Calculated properties

formula	space group	case	theory	result
CuMgSe2	P3m1, no. 156	+4.5% shear, axes [11-20] and [0001]	GGA-PBE	density of states at the Fermi level 0.610 states/eV per atom; mean Fermi velocity 3.204 10⁵ m/s; energy relative to the unstrained cell 1.105 meV/atom; shear stress 0.333 GPa
ordered Ga0.75Al0.25P0.75As0.25	Cm, no. 8	(001)-plane biaxial strain: +1.5%	HSE06@PBE	theoretical smallest direct gap 1.915 eV
Ge2HfN4	Pm	-	GGA-PBE	theoretical smallest direct gap 1.611 eV
ordered ZnSn0.5Ge0.5O3	R3, no. 146	-	MACE-MPA-0 (machine-learned potential)	bulk modulus 148 GPa